Computed values

ordered Cd0.25Zn0.75 (Pmm2, no. 25) ([010] axis strained uniaxially by -1.6%) was studied in DFT-PBE, where its electronic DOS in a window of about ±0.2 eV centered on the Fermi energy equals 0.269 states/eV per atom, its Fermi-surface average of vF equals 10.94 10⁵ m/s, its E_strain equals 1.144 meV atom⁻¹ and its tension-positive uniaxial stress equals -1.303 GPa. GaBNAs (P3m1) (at 0.5 GPa) was studied in DFT-r2SCAN, where its electronic DOS in a window of about ±0.2 eV centered on the Fermi energy equals 0.185 states/eV per atom. Within PW91, Bi1 N2 V6 (P312, no. 149) is found to have an electronic DOS in a window of about ±0.2 eV centered on the Fermi energy of 0.960 states/eV per atom. ordered Ga2Se0.5Te2.5 (Cm, no. 8) (lattice fixed to that of Sb4SeTe5) was studied in DFT-r2SCAN (remark: doubtful), where its electronic DOS in a window of about ±0.2 eV centered on the Fermi energy equals 0.386 states/eV per atom. As1 Ni1 S3 (C2/m, no. 12) was studied in rev-vdW-DF2, where its electronic DOS in a window of about ±0.2 eV centered on the Fermi energy equals 0.540 states/eV per atom. WTaO4 (I-4m2) (at 12 GPa) was studied in DFT-PBE, where its electronic DOS in a window of about ±0.2 eV centered on the Fermi energy equals 0.208 states/eV per atom. Within PBE+D3(BJ), Cu2In5 (I4/mmm) is found to have an electronic DOS in a window of about ±0.2 eV centered on the Fermi energy of 0.447 states/eV per atom. Within DFT-PBE, Mn2HgPb (P4/mmm) (remark: not the ground state) is found to have an electronic DOS in a window of about ±0.2 eV centered on the Fermi energy of 0.953 states/eV per atom, a Fermi-surface average of vF of 3.257 10⁵ m/s, a DOS spin polarization near EF of -59.16 % and a maximum atom-resolved spin moment of 3.836 μ_B. Within LDA (VWN), C3 Ge1 Si3 Sn1 (P3m1, no. 156) (at 1.5 GPa) is found to have an electronic DOS in a window of about ±0.2 eV centered on the Fermi energy of 0.225 states/eV per atom. Within DFT-PBE, Ag2 Lu1 (I4/mmm, no. 139) is found to have an electronic DOS in a window of about ±0.2 eV centered on the Fermi energy of 0.356 states/eV per atom and a Fermi-surface average of vF of 6.609 10⁵ m/s. Within DFT-PBEsol, Co1 Cu5 Ni4 (P-6m2, no. 187) (remark: doubtful) is found to have an electronic DOS in a window of about ±0.2 eV centered on the Fermi energy of 1.147 states/eV per atom. Within WC, Hf3CN2 (P-3m1) (+1.6% biaxial strain in the (0001) plane) is found to have an electronic DOS in a window of about ±0.2 eV centered on the Fermi energy of 0.280 states/eV per atom. H2 La1 Ni1 Sn1 (P63/mmc, no. 194) ([0001] axis strained uniaxially by -1.5%) was studied in DFT-r2SCAN, where its electronic DOS in a window of about ±0.2 eV centered on the Fermi energy equals 0.320 states/eV per atom, its E_strain equals 0.822 meV atom⁻¹ and its tension-positive uniaxial stress equals -1.410 GPa. Within DFT-PBE, N3 Ta1 W2 (P-6m2, no. 187) is found to have an electronic DOS in a window of about ±0.2 eV centered on the Fermi energy of 0.457 states/eV per atom. Hg3 Li1 (P63/mmc, no. 194) ((0001)-plane biaxial strain: +2.4%) was studied in DFT-r2SCAN, where its electronic DOS in a window of about ±0.2 eV centered on the Fermi energy equals 0.285 states/eV per atom. Within PBE+D3(BJ), ordered Ga2Se1.5Te1.5 (P2/m, no. 10) is found to have an electronic DOS in a window of about ±0.2 eV centered on the Fermi energy of 0.349 states/eV per atom. Within PW91, C1 Hg2 Na2 Te1 (P-6m2, no. 187) (remark: doubtful: it relaxed to a cell whose proportions differ from the given one's by over 8%) is found to have an electronic DOS in a window of about ±0.2 eV centered on the Fermi energy of 0.508 states/eV per atom. Within RPBE, Ag1 Al4 Co1 Ru2 (R-3m, no. 166) is found to have an electronic DOS in a window of about ±0.2 eV centered on the Fermi energy of 0.420 states/eV per atom. Within r2SCAN+rVV10, Pt3 Si4 W1 (Pm, no. 6) is found to have an electronic DOS in a window of about ±0.2 eV centered on the Fermi energy of 0.395 states/eV per atom. Within LDA+SOC, TiRh (P4/mmm) (-1% biaxial strain in the (110) plane) is found to have an electronic DOS in a window of about ±0.2 eV centered on the Fermi energy of 1.271 states/eV per atom and a Fermi-surface average of vF of 3.482 10⁵ m/s. CGe2Si2 (R3m) (at 1 GPa) was studied in rev-vdW-DF2, where its electronic DOS in a window of about ±0.2 eV centered on the Fermi energy equals 0.132 states/eV per atom. Within MS2, Ga (Cmce) (-2.4% biaxial strain in the (001) plane) is found to have an electronic DOS in a window of about ±0.2 eV centered on the Fermi energy of 0.198 states/eV per atom. rock-salt scandium arsenide was studied in DFT-r2SCAN, where its electronic DOS in a window of about ±0.2 eV centered on the Fermi energy equals 0.107 states/eV per atom. Within r2SCAN+rVV10, Ge2 Ti1 W1 (Pmm2, no. 25) ([001] axis strained uniaxially by -2.25%) is found to have an electronic DOS in a window of about ±0.2 eV centered on the Fermi energy of 0.395 states/eV per atom and a Fermi-surface average of vF of 6.321 10⁵ m/s. Within PBE+D3(BJ), NaCl-type scandium monoselenide is found to have an electronic DOS in a window of about ±0.2 eV centered on the Fermi energy of 0.600 states/eV per atom, a Fermi-surface average of vF of 6.604 10⁵ m/s and a structural energy difference relative to the P-3m1 form of -155.8 meV atom⁻¹. WC-type chromium monocarbide ((0001)-plane biaxial strain: -1%) was studied in rSCAN, where its electronic DOS in a window of about ±0.2 eV centered on the Fermi energy equals 0.289 states/eV per atom, its Fermi-surface average of vF equals 3.897 10⁵ m/s, its E_strain equals 3.934 meV atom⁻¹ and its average of the two in-plane principal stresses (tension taken as positive) equals -7.428 GPa. Within PBE+D3(BJ), I6 Ti1 V1 (P-31m, no. 162) ([0001] axis strained uniaxially by -0.5%) is found to have an electronic DOS in a window of about ±0.2 eV centered on the Fermi energy of 0.561 states/eV per atom, a DOS spin polarization near EF of 56.34 %, a maximum atom-resolved spin moment of 2.128 μ_B, an E_strain of 0.187 meV atom⁻¹ and a tension-positive uniaxial stress of -0.252 GPa. Within DFT (LDA), C1 Ge1 Sn2 (P3m1, no. 156) (remark: doubtful) is found to have an electronic DOS in a window of about ±0.2 eV centered on the Fermi energy of 0.215 states/eV per atom. Within SCAN, C4 Hf1 Nb1 W2 (Pmm2, no. 25) is found to have an electronic DOS in a window of about ±0.2 eV centered on the Fermi energy of 0.533 states/eV per atom. SnGe (R3m) (+2% biaxial strain in the (0001) plane) was studied in DFT-PBE, where its electronic DOS in a window of about ±0.2 eV centered on the Fermi energy equals 0.152 states/eV per atom. Within DFT-PBE, La2MnFeO6 (P4/mmm) is found to have an electronic DOS in a window of about ±0.2 eV centered on the Fermi energy of 0.310 states/eV per atom, a DOS spin polarization near EF of -42.88 % and a maximum atom-resolved spin moment of 3.239 μ_B. ordered CdSe0.75S0.25 (Pm-3m, no. 221) ((001)-plane biaxial strain: +2%) was studied in rSCAN (remark: doubtful), where its electronic DOS in a window of about ±0.2 eV centered on the Fermi energy equals 0.044 states/eV per atom.